{"compound": "monoclinic BaMgB₂O₅", "space_group": "P2₁/c", "method": "DFT-r2SCAN", "remark": "without LO-TO splitting", "top optical phonon [cm⁻¹]": 1427}
{"compound": "BaSe2", "space_group": "C2/c", "method": "r2SCAN+rVV10", "remark": "without LO-TO splitting", "top optical phonon [cm⁻¹]": 235}
{"compound": "MnTa3(PO4)6", "space_group": "P1", "method": "r2SCAN+U", "remark": "without LO-TO splitting", "top optical phonon [cm⁻¹]": 1292}
{"compound": "YAlO3", "space_group": "Cmcm", "method": "DFT-r2SCAN", "remark": "has imaginary modes; without LO-TO splitting", "top optical phonon [cm⁻¹]": 953}
{"compound": "hexagonal LaP₃O₉·3H₂O", "space_group": "P6̄", "method": "DFT-r2SCAN", "remark": "without LO-TO splitting", "top optical phonon [cm⁻¹]": 3716}
{"compound": "Bi3O2F5", "space_group": "Pnma", "method": "DFT-r2SCAN", "remark": "has imaginary modes; without LO-TO splitting", "top optical phonon [cm⁻¹]": 522}
{"compound": "tetragonal Hf₅Te₄", "space_group": "I4/m", "method": "DFT-r2SCAN", "remark": "without LO-TO splitting", "top optical phonon [cm⁻¹]": 178}
{"compound": "CdZnSi2P4", "space_group": "I-4", "method": "DFT-r2SCAN", "remark": "without LO-TO splitting", "top optical phonon [cm⁻¹]": 488}